At the SevenNet-0 (machine-learned potential) level, Hf3 Ta2 Zr1 (P4/mmm) shows a shear modulus (Hill average) of 2.07 GPa, a Young's modulus (Hill average) of 6.16 GPa, an elastic constant C11 of 132.8 GPa, an elastic constant C12 of 112.1 GPa, an elastic constant C13 of 107.7 GPa and an elastic constant C33 of 104.5 GPa.
At the vdW-DF3-opt1 level, Ca2Sn3PbTe6 (C2) shows a theoretical band gap of 0.77 eV.
At the hybrid DFT (HSE06) level, As2 Ba1 O8 Zr1 (P-3) shows a theoretical band gap of 5.98 eV.
According to M05, rock salt strontium oxide (uniaxial [111] strain of -2.4%, laterally clamped) has a theoretical smallest direct gap of 6.124 eV. Experimentally, unstrained SrO (NaCl structure, Fm-3m) has a smallest direct gap of 5.79 eV (2 K, at X).
According to PET-OMat-S (machine-learned potential), Co1 Nb1 Pd1 (Imm2) (remark: doubtful) has a bulk modulus of 181 GPa.
According to PET-MAD-S 1.6 (machine-learned potential), In1 Sb1 Sn1 (P6_3mc) has a formation energy of 0.02 eV per atom.
According to DFT (r2SCAN), Au2 Si2 Y1 (I4/mmm) (same cell size and shape as YFe2Si2) has a density of states within about 0.2 eV of the Fermi level of 0.202 states/eV per atom.
At the SevenNet-l3i5 (machine-learned potential) level, barium hexafluoroiridate(IV) (R-3m) (under biaxial strain of -0.75% in the (11-20) plane) shows an energy relative to the unstrained cell of 0.467 meV/atom and a mean in-plane stress, positive in tension of -0.669 GPa.